- initially bare TiN(100), then modified (N replaced by O: 1.4 per nm²), recoil ejection of Ti from the surface, kick along the outward normal to the Ti atom, which has 4 Ti-N and 1 Ti-O bonds to the surface and lies 0.20 Å below the highest atom, 0.71 nm² cell at 0 K: r2SCAN+rVV10 on r2SCAN geometries (remark: not checked against measurements; the free atom's calculated spin isn't the real one's) energy to remove a neutral Ti atom to infinity without relaxation 9.10 eV
- reconstructed F-terminated a-HfO2 surface, recoil ejection of F from the surface, kick along the outward normal to the F atom, which has 2 F-Hf bonds to the surface and lies 1.66 Å below the highest atom, 1.19 nm² cell at 0 K: HSE06 on r2SCAN geometries (remark: not checked against measurements; a learned potential made the glass) energy to remove a neutral F atom to infinity without relaxation 7.31 eV
- initially clean Si(100)-p(2×2) (asymmetric dimers) with 1.7 HBr/nm² added, recoil ejection of SiBr from the surface, kick along the outward normal to the group SiBr as a whole, which has 3 Si-Si bonds to the surface and whose Si lies 2.08 Å below the highest atom, 1.18 nm² cell at 0 K: RPBE on r2SCAN geometries (remark: the same calculation in r2SCAN missed its lab check on differences between elements' cohesive energies) energy to remove a neutral SiBr fragment to infinity without any relaxation 5.56 eV
- hydroxylated α-Al2O3(0001), with 15.3 bridging OH per nm², then modified (added HCl: 0.7 per nm²), recoil ejection of Cl from the surface, kick along the outward normal to the Cl atom, which has no covalent bonds to the surface and is outermost, 1.37 nm² cell at 0 K: r2SCAN+rVV10 on r2SCAN geometries (remark: not checked against measurements; it's an ion on the surface but leaves neutral, so this includes moving an electron) energy to remove a neutral Cl atom to infinity without relaxation 5.57 eV
- MgO(100) with 2 F substituted for each O at 5.7 per nm², from the bare surface, recoil ejection of Mg from the surface, kick along the outward normal to the Mg atom, which has 1 Mg-O and 4 Mg-F bonds to the surface and lies 0.16 Å below the highest atom, 1.41 nm² cell at 0 K: RPBE on r2SCAN geometries (remark: not checked against measurements) energy to remove a neutral Mg atom to infinity without relaxation 10.08 eV
- clean wurtzite ZnO(10-10) surface, recoil ejection of Zn from the surface, kick 25° from the outward normal at a random open azimuth to the Zn atom, which has 3 Zn-O bonds to the surface and lies 0.34 Å below the highest atom, 1.34 nm² cell at 0 K: RPBE on r2SCAN geometries (remark: not checked against measurements) energy to remove a neutral Zn atom to infinity without relaxation 4.79 eV
- AlN(0001) with every top Al capped, three quarters by OH and one quarter by H2O, recoil ejection of Al(OH2) from the surface, kick along the outward normal to the group Al(OH2) as a whole, which has 3 Al-N bonds to the surface and whose Al lies 2.36 Å below the highest atom, 1.00 nm² cell at 0 K: PBEsol on r2SCAN geometries (remark: not checked against measurements) energy to remove a neutral Al(OH2) fragment to infinity without any relaxation 15.13 eV
- initially bare α-quartz SiO2(0001), closed by siloxane bridges, then modified (added HCl: 0.7 per nm²), recoil ejection of SiCl from the surface, kick along the outward normal to the group SiCl as a whole, which has 3 Si-O bonds to the surface and whose Si lies 1.94 Å below the highest atom, 1.44 nm² cell at 0 K: HSE06 on r2SCAN geometries (remark: not checked against measurements) energy to remove a neutral SiCl fragment to infinity without any relaxation 15.54 eV
- initially bare cubic TaN(100), then modified (added F: 10.4 per nm²), recoil ejection of F from the surface, kick along the outward normal to the F atom, which has 1 F-Ta bond to the surface and is outermost, 0.77 nm² cell at 0 K: r2SCAN+rVV10 on r2SCAN geometries (remark: not checked against measurements; r2SCAN probably overstates the slab's magnetism) energy to remove a neutral F atom to infinity without relaxation 6.01 eV
- initially adsorbate-free W(110) slab with H added at an areal density of 21.2 nm⁻², recoil ejection of W from the surface, kick along the outward normal to the W atom, which has 10 W-W and 4 W-H bonds to the surface and lies 1.21 Å below the highest atom, 0.85 nm² cell at 0 K: r2SCAN (remark: this method missed its lab check on differences between elements' cohesive energies; the free atom's calculated spin isn't the real one's) energy to remove a neutral W atom to infinity without relaxation 11.85 eV
- bare bixbyite In2O3(111), recoil ejection of O from the surface, kick 25° from the outward normal at a random open azimuth to the O atom, which has 3 O-In bonds to the surface and is outermost, 1.78 nm² cell at 0 K: r2SCAN (remark: not checked against measurements; not converged with the k-mesh) energy to remove a neutral O atom to infinity without relaxation 5.96 eV
- pristine Ge(100) in the p(2×2) buckled-dimer reconstruction after an uptake of 3.1 Br atoms nm⁻², recoil ejection of Br from the surface, kick along the outward normal to the Br atom, which has 1 Br-Ge bond to the surface and is outermost, 1.28 nm² cell at 0 K: PBEsol on r2SCAN geometries (remark: the same calculation in r2SCAN missed its lab check on differences between elements' cohesive energies) energy to remove a neutral Br atom to infinity without relaxation 3.39 eV
- initially adsorbate-free Mo(110) slab with N added at an areal density of 3.6 nm⁻², recoil ejection of MoN from the surface, kick along the outward normal to the group MoN as a whole with ligands that it shared with its neighbours, which has 10 Mo-Mo and 2 N-Mo bonds to the surface and whose Mo lies 1.08 Å below the highest atom, 0.84 nm² cell at 0 K: PBEsol on r2SCAN geometries (remark: the same calculation in r2SCAN missed its lab check on differences between elements' cohesive energies) energy to remove a neutral MoN fragment to infinity without any relaxation 12.05 eV
- initially adsorbate-free Al(111) slab with O added at an areal density of 14.5 nm⁻², recoil ejection of Al from the surface, kick along the outward normal to the Al atom, which has 9 Al-Al and 3 Al-O bonds to the surface and lies 0.72 Å below the highest atom, 0.83 nm² cell at 0 K: r2SCAN+rVV10 on r2SCAN geometries (remark: the same calculation in r2SCAN missed its lab check on differences between elements' cohesive energies) energy to remove a neutral Al atom to infinity without relaxation 8.24 eV
- (2×1)-reconstructed Si0.5Ge0.5(100) surface with every dimer atom capped by a single H, recoil ejection of Si from the surface, kick along the outward normal to the Si atom, which has 3 Si-Ge and 1 Si-Si bonds to the surface and lies 2.69 Å below the highest atom, 1.22 nm² cell at 0 K: r2SCAN (remark: not checked against measurements) energy to remove a neutral Si atom to infinity without relaxation 8.53 eV
- monoclinic ZrO2(-111), initially bare, with O replaced by 2 Br at 6.8 per nm², recoil ejection of ZrBr3 from the surface, kick along the outward normal to the group ZrBr3 as a whole, which has 3 Zr-Br bonds to the surface and whose Zr lies 2.12 Å below the highest atom, 1.33 nm² cell at 0 K: HSE06 on r2SCAN geometries (remark: not checked against measurements) energy to remove a neutral ZrBr3 fragment to infinity without any relaxation 4.36 eV